1. a-InGaZnO (In:Ga:Zn = 2:3:1), O atom (bonded to 3 In; to 4 In without the defect; 1.86 Å from the defect) at an O vacancy (charge +2; the missing O was bonded to 4 In; nearest metals In at 2.0 Å, In at 2.3 Å, In at 2.3 Å, In at 2.4 Å and Ga at 3.8 Å): r²SCAN (remark: not checked against measurements; a learned potential made the glass; includes a lasting rearrangement of the glass; without the cell's charged background, about 0.2 eV higher per unit of positive charge; with the core hole its sign may differ) initial-state O 1s core-level binding energy shift relative to the O average in the defect-free film -0.11 eV, initial-state contribution to the O 1s binding energy shift, referenced to the same atom with no defect present 0.34 eV
2. amorphous In2O3, O atom (bonded to 3 In; 3.33 Å from the defect) at interstitial H (charge +1; as a hydroxyl; nearest metals In at 2.4 Å, In at 2.7 Å, In at 2.7 Å, In at 2.8 Å and In at 2.8 Å): r²SCAN (remark: not checked against measurements; a learned potential made the glass; without the cell's charged background, about 0.2 eV higher per unit of positive charge; with the core hole its sign may differ) initial-state O 1s core-level binding energy shift relative to the O average in the defect-free film 0.12 eV, initial-state contribution to the O 1s binding energy shift, referenced to the same atom with no defect present -0.01 eV
3. amorphous gallium zinc oxide with an atomic Ga:Zn ratio of 2:1, O atom (bonded to 2 Ga and 1 Zn; 3.57 Å from the defect) at interstitial H (charge -1; as a hydroxyl; nearest metals Ga at 2.4 Å, Zn at 2.7 Å, Ga at 2.8 Å, Ga at 3.0 Å and Ga at 3.0 Å): r²SCAN (remark: not checked against measurements; a learned potential made the glass; metals trap two of the electrons; without the cell's charged background, about 0.2 eV higher per unit of positive charge; with the core hole its sign may differ) initial-state O 1s core-level binding energy shift relative to the O average in the defect-free film -0.17 eV, initial-state contribution to the O 1s binding energy shift, referenced to the same atom with no defect present -0.33 eV
4. amorphous indium zinc oxide with an atomic In:Zn ratio of 1:2, O atom (bonded to 1 In and 3 Zn; 2.88 Å from the defect) at interstitial H (charge +1; as a hydroxyl; nearest metals Zn at 2.3 Å, Zn at 2.5 Å, In at 2.7 Å, In at 2.7 Å and In at 2.7 Å): r²SCAN (remark: not checked against measurements; a learned potential made the glass; without the cell's charged background, about 0.2 eV higher per unit of positive charge; with the core hole its sign may differ) initial-state O 1s core-level binding energy shift relative to the O average in the defect-free film 0.03 eV, initial-state contribution to the O 1s binding energy shift, referenced to the same atom with no defect present 0.16 eV